DFT results

| Crystal | Space group | Case | Theory | Result | experiment |
|---|---|---|---|---|---|
| TlAlPSb | P3m1 | - | DFT (PBEsol) | cell parameter a 4.300 angstrom; c-axis length 7.029 angstrom; theoretical density 5.666 g cm⁻³; mean nearest-neighbour distance 2.506 angstrom; average distance d_avg from Sb to the 4 nearest atoms 2.703 angstrom | - |
| Si6C5Ge | Cm | - | DFT (PBE) | cell parameter a 17.00 angstrom; length of lattice vector b 3.168 angstrom; c-axis length 5.668 angstrom | - |
| WNbS2Se2 | P3m1 | bismuth substitutional on niobium, 1 in 4 | PBE+D3(BJ) | cell parameter a 3.342 angstrom; c-axis length 12.41 angstrom; avg. dopant–NN distance (6 neighbors) 2.730 angstrom; volume change per atom 4.065 % | - |
| β-Sn3N4 | P63/m | C substituting for N (site 1 of 2), 12.5% C | DFT (PBEsol) | cell parameter a 8.986 angstrom; c-axis length 3.395 angstrom; avg. dopant–NN distance (3 neighbors) 2.106 angstrom; volume change per atom 2.330 % | - |
| K2PdH4 | I4/mmm | - | DFT (PBEsol) | cell parameter a 3.763 angstrom; c-axis length 17.97 angstrom | - |
| Sn3SiGe2C6 | Cm | gallium substitutional on germanium, 1 in 6 | DFT (PBE) | cell parameter a 5.903 angstrom; length of lattice vector b 10.21 angstrom; c-axis length 5.926 angstrom; avg. dopant–NN distance (4 neighbors) 2.109 angstrom; volume change per atom 0.140 % | - |
| MoN | P63/mmc | - | DFT (r2SCAN) | cell parameter a 2.845 angstrom; c-axis length 11.39 angstrom | - |
| B20 CoSi | - | - | DFT (PBEsol) | cell parameter a 4.386 angstrom; theoretical density 6.849 g cm⁻³; mean nearest-neighbour distance 2.298 angstrom; minimum atomic pair distance r_min 2.298 angstrom | a = 4.444 Å (B20), density = 6.56 g/cm³ (300 K) |
| GeBi2Sb2S7 | P3m1 | - | rVV10 | cell parameter a 4.008 angstrom; c-axis length 21.70 angstrom | - |
| ordered Al1.5In0.5BN3 | P1 | oxygen substitutional on nitrogen (site 4 of 6), 16.7% O | DFT (r2SCAN) | cell parameter a 4.783 angstrom; length of lattice vector b 5.238 angstrom; c-axis length 5.196 angstrom; avg. dopant–NN distance (2 neighbors) 1.637 angstrom; volume change per atom 1.621 % | - |
| ordered Sn0.75Ge0.25O2 | P2/m | - | DFT (PBEsol) | cell parameter a 4.674 angstrom; length of lattice vector b 3.146 angstrom; c-axis length 9.387 angstrom; theoretical density 6.699 g cm⁻³; mean nearest-neighbour distance 1.992 angstrom; conventional unit cell angle β 90.63 degrees | - |
| ordered Li2S0.5Se0.5 | R-3m | bismuth substitutional on sulfur, 1 in 4 | DFT (PBE) | cell parameter a 4.254 angstrom; c-axis length 20.51 angstrom; avg. dopant–NN distance (8 neighbors) 2.751 angstrom; volume change per atom 6.806 % | - |
| SnGe2 | P3m1 | - | DFT (r2SCAN) | cell parameter a 4.234 angstrom; c-axis length 10.37 angstrom | - |
| ordered Cd0.25Hg0.5Zn0.25Te | I-4 | gallium substitutional on cadmium, 1 in 4 | DFT (PBEsol) | cell parameter a 6.402 angstrom; c-axis length 12.73 angstrom; avg. dopant–NN distance (4 neighbors) 2.714 angstrom; volume change per atom -0.037 % | - |
| ZrSnS2Se2 | P3m1 | indium substitutional on tin (next to 6 S), 1 in 6 | rev-vdW-DF2 | cell parameter a 3.758 angstrom; c-axis length 23.42 angstrom; avg. dopant–NN distance (6 neighbors) 2.646 angstrom; volume change per atom -1.513 % | - |
| WC-type TaC | - | selenium substitutional on carbon, 1 in 18 | DFT (PBE) | cell parameter a 3.082 angstrom; c-axis length 2.917 angstrom; avg. dopant–NN distance (6 neighbors) 2.507 angstrom; volume change per atom 3.184 % | - |
| wurtzite InP | P63mc | Ge substituting for P, 5.56% Ge | DFT (PBE) | cell parameter a 4.214 angstrom; c-axis length 6.920 angstrom; avg. dopant–NN distance (4 neighbors) 2.614 angstrom; volume change per atom 0.668 % | - |
| Si2GeSn | P3m1 | - | DFT (PBE) | cell parameter a 4.093 angstrom; c-axis length 6.821 angstrom; theoretical density 4.153 g cm⁻³; mean nearest-neighbour distance 2.478 angstrom; minimum interatomic distance excluding H atoms 2.428 angstrom | - |
| TaMo3N4 | P-6m2 | - | DFT (PBEsol) | cell parameter a 2.858 angstrom; c-axis length 11.35 angstrom | - |
| ordered In0.5Ga0.5S | P6_3mc | silicon substitutional on gallium, under +1.5% of biaxial strain in the (0001) plane, 12.5% Si | PBE+D3(BJ) | cell parameter a 3.777 angstrom; c-axis length 15.65 angstrom; avg. dopant–NN distance (4 neighbors) 2.319 angstrom; volume change per atom -0.500 % | - |
| SnGe4Si | P3m1 | - | DFT (PBEsol) | cell parameter a 4.092 angstrom; c-axis length 10.03 angstrom | - |
| ordered Ge0.2Si0.8C | P3m1 | - | DFT (PBE) | cell parameter a 3.134 angstrom; c-axis length 12.82 angstrom | - |
| NbSeTe | P-6m2 | arsenic substitutional on selenium (site 1 of 2), 1 in 12 | PBE+D3(BJ) | cell parameter a 3.502 angstrom; c-axis length 26.26 angstrom; avg. dopant–NN distance (3 neighbors) 2.563 angstrom; volume change per atom -0.085 % | - |
| HfZr3CN3 | P3m1 | O substituting for N (next to 1 C, 3 Hf, 1 N and 3 Zr), 16.7% O | DFT (r2SCAN) | cell parameter a 3.195 angstrom; c-axis length 11.05 angstrom; avg. dopant–NN distance (8 neighbors) 2.469 angstrom; volume change per atom 0.237 % | - |